First-principles data

Q: What does TASK give for an O vacancy with added 2 H near the interface of monoclinic HfO2(001) on amorphous SiO2 (0.2 Å into the monoclinic HfO2 from interface 1) (remark: one site in one model; one charge is only metastable; the passivant doesn't stay bonded at the defect; the defect moves or rebonds away from this site; a nearby site is lower; a lower state of another sort isn't counted; the same calculation in HSE06 missed its lab check)?
A: The E(+4/+3) − E_v, m-HfO2 is 6.44 eV.